We ran ωB97M-V//ωB97X-D3(BJ) on the gas-phase dissociation InMe2Et⁺ → InMe2⁺ + C2H5 (remark: not checked against measurements) and found that its energy of dissociation at 0 K is 0.70 eV.